Computed values

hybrid DFT (HSE06) gives VRb2OF5 (space group I4mm, #107) a calculated band gap of 4.9 eV. hybrid DFT (HSE06) predicts that SnAs2S (space group P2_1/m, #11) has a calculated least direct gap of 0.63 eV. DFT (r2SCAN) predicts that RbAlF4 (space group P4/mbm) has a static dielectric constant of 6. DFT (r2SCAN) predicts that Zr3O4F4 (space group I-42m, #121) has a net magnetic moment of 0.0 μB per atom. DFT (r2SCAN) gives PtCaSr (space group Pnma, #62) a volume of 28 Å³ per atom. r2SCAN+rVV10 gives InLuRb2F6 (space group I4/m, #87) a formation energy of -3.3 eV per atom. DFT-PBEsol predicts that Ir2KAs2 (space group I4/mmm, #139) has a resistivity at 300 K of 32 μΩ cm. DFT (r2SCAN) gives CeLiB (space group P-62m, #189) a calculated band gap of 0.0 eV.